Calculated properties

PBEsol gives MgHf2Ni4Al (space group P-3m1) (+1% biaxial strain in the (10-10) plane, other dimensions held) a N(E) within ~0.2 eV of E_F of 0.636 states/eV per atom, an energy difference ΔE with respect to the unstrained lattice of 2.818 meV atom⁻¹ and a mean in-plane stress (negative in compression) of 3.244 GPa.

r²SCAN gives trigonal Sn4CuAuNi2 (space group P312) an E_f of -0.1 eV/atom.

rev-vdW-DF2 gives trigonal zinc telluride (space group P-3m1) an electron band mass of 0.13 m_e. Experimentally, ZnTe (F-43m) has an electron mass of 0.12 m_e (weighted average over directions).

r²SCAN predicts that tetragonal Sc2Gd2O (space group P4/mmm) (at 8 GPa) has a computed energy band gap of 0.0 eV.

PBEsol predicts that TlLaIn2Cl6 (space group R3) has an E_f of -1.5 eV/atom.

HSE06 gives trigonal Sr3Ga3Ge2TaO14 (space group P321) (+1% biaxial strain in the (0001) plane) a (0001) out-of-plane strain of -0.726 %.

PET-OMat-S (machine-learned potential) predicts that orthorhombic Al5Ag6Ti (space group Cmmm) (remark: without LO-TO splitting) has a highest-frequency Γ mode without LO–TO splitting of 256 cm-1.

AM05 gives La3Au2 (space group I4/mmm) (remark: doubtful: it includes the strain energy of another functional's geometry) an E_f of -0.6 eV/atom.

r²SCAN gives tetragonal Sn2Ag5 (space group P4/mmm) (remark: doubtful: it relaxed to a cell whose proportions differ from the given one's by over 8%) an E_f of 0.1 eV/atom.

MACE-MPA-0 (machine-learned potential) gives orthorhombic iridium(IV) fluoride (space group Fdd2) (-1% biaxial strain in the (100) plane) (remark: doubtful: it relaxed to a cell whose proportions differ from the given one's by over 8%) an atomic volume of 14 A^3/atom.

r2SCAN+D3(BJ) predicts that triclinic C5H4N2O3Se2 (space group P-1) (on the lattice of C5H4N2O3S2) has a computed energy band gap of 2.1 eV.

HSE06 gives BeHgMgS3 (space group Imm2) a computed energy band gap of 2.6 eV.

HSE06+D3 gives triclinic C10H6Se2 (space group P-1) an a-axis lattice constant of 5.752 Å, a length of lattice vector b of 7.910 Å, a unit cell dimension c of 10.00 Å, a mass density of 2.146 g/cm³, a mean distance to the closest neighbouring atom of 1.237 Å and a shortest C nearest-neighbour distance of 1.079 Å.

rVV10 gives orthorhombic ReTiV2S8 (space group Pmm2) (Pmm2 order with 57% unlike pairs) an atomic volume of 18 A^3/atom.

LAK predicts that Cd4HgS2Te3 (space group Cm) has a computed smallest valence-to-conduction band gap at the same k-point of 0.775 eV.

HSEsol predicts that rhombohedral Sn6AuAg2Ni3Pd3 (space group R3) (+1% biaxial strain in the (10-10) plane) has a computed energy band gap of 0.0 eV.

HSE06+D3(BJ) predicts that triclinic C4N5Se3 (space group P-1) (at 4.5 GPa) has a N(E) within ~0.4 eV of E_F of 0.121 states/eV per atom.

rSCAN gives trigonal TiP2O6F2 (space group P-3) (at 1.5 GPa) a computed smallest valence-to-conduction band gap at the same k-point of 3.160 eV.

r²SCAN gives CuAgAl2S3Te (space group P1) (P1 order with 67% unlike pairs) a computed energy band gap of 1.8 eV.

MACE-MPA-0 (machine-learned potential) predicts that Sr3Ag2Zn2Sb4 (space group P-3m1) has an atomic volume of 28 A^3/atom.

vdW-DF-C09 predicts that Nb3Co2Rh (space group Cm) has a computed energy band gap of 0.0 eV.

r2SCAN+D3(BJ) gives hexagonal VMo3Se8 (space group P-6m2) a net magnetization of 0.1 Bohr magnetons per atom.

SevenNet-0 (machine-learned potential) predicts that monoclinic Nb2Ta2Ti2C3 (space group C2/m) (+0.75% uniaxial strain along [100]) has an atomic volume of 14 A^3/atom.

AM05 predicts that tetragonal Ru2MoTi (space group P4/mmm) (-0.8% biaxial strain in the (100) plane) (remark: doubtful: the average over energy may be far from the value at the Fermi level itself, and can even change the other way) has a N(E) within ~0.2 eV of E_F of 0.762 states/eV per atom.